Calculated properties

Task: estimate the r²SCAN+rVV10 result for BiNa2Cs4Sb (P-6m2).
Answer: volume per atom 45.4 Å³ per atom

Q: What does r²SCAN+rVV10 give for Nb3BrCl7 (Cm)?
A: The mean Nb Bader volume is 13.3 Å3, the mean Br Bader volume is 27.2 Å3 and the mean Cl Bader volume is 26.4 Å3.